When the (10-10) rhombohedral RuCoNi2 surface (space group No. 166) (5.9 Å film) is calculated with r²SCAN (remark: doubtful: it includes the strain energy of another functional's geometry), the surface energy is 2.47 J/m².
We ran vdW-DF3-opt1 on the (100) tetragonal BaBiS2F surface (space group No. 129) (8.4 Å film) and found that its calculated lowest direct band-gap energy E_dir is 1.042 eV.
When Fe6Co2PdPtNi2 (space group Cm) is calculated with AM05, the net spin moment is 1.71 μB per atom.
When tetragonal Hg2PoTe (space group No. 123) is calculated with SCAN, the DOS within ~0.4 eV of EF is 0.541 states/eV per atom.
We ran SOGGA on Cu3AgAl3 (space group P1) and found that its average volume per atom is 13.5 Å^3/atom.
When a tellurium-on-selenium substitution (next to 3 Y) in monoclinic La3Y2Se6 (space group No. 12) (1 in 18) is calculated with SG4, the DOS within ~0.4 eV of EF is 0.349 states/eV per atom.
We ran PBEsol on the (010) surface of monoclinic ferrous pyrophosphate (Fe2P2O7) (space group No. 12) (4.0 Å film) and found that its surface energy is 0.59 J/m².
We ran SevenNet-0 (machine-learned potential) on Co2Pt2NiAl5 (space group Amm2) (remark: doubtful: it relaxed to a cell whose proportions differ from the given one's by over 8%) and found that its average volume per atom is 13.0 Å^3/atom.